Calculated properties

Q: What does r2SCAN+rVV10 give for an N atom (in C2H6N; bonded to 2 C, and to C of the surface) of reacted Sn(NMe2)4 (split into C4H12N2Sn (with no bond to the surface), C2H6N (on Si) and C3H9N (with CH3 from the slab, with no bond to the surface)) on silylated SiO2 (α-cristobalite, (101) face) with 2.4 –OSi(CH₃)₃ and 2.4 residual OH per nm² (surface concentration Γ = 0.61 nm⁻²) (remark: one of several forms of this termination; other products may be lower)?
A: The bonded N–C distance is 1.46 angstrom, the r(N_ads–C_surf) is 1.46 angstrom and the vertical distance above the highest heavy atom of the adsorbate-free surface is 4.8 angstrom.

Q: What does r2SCAN+rVV10 give for an N atom (in C4H12N2Si; bonded to 2 C and Si, and to Rh of the surface) of reacted SiH2(NMe2)2 (split into C4H12N2Si (on Rh) and 2 × H (on Rh)) on bare (111)-oriented rhodium surface (surface concentration Γ = 1.01 nm⁻²) (remark: other products may be lower)?
A: The bonded N–C distance is 1.47 angstrom, the bonded N–Si distance is 1.81 angstrom, the r(N_ads–Rh_surf) is 2.20 angstrom and the vertical distance above the highest heavy atom of the adsorbate-free surface is 2.3 angstrom.

Q: What does r2SCAN+rVV10 give for an N atom (in C2H6N; bonded to 2 C, and to 2 Mo of the surface) of the adsorbed product of the step SiMe3* → SiMe2* + Me* (earlier: SiMe3(NMe2) dissociates at its bond to NMe2) on bare Mo(110) (coverage 0.89 per nm²) (remark: the product may have lower forms)?
A: The bonded N–C distance is 1.47 angstrom, the r(N_ads–Mo_surf) is 2.20 angstrom and the vertical distance above the highest heavy atom of the adsorbate-free surface is 1.8 angstrom.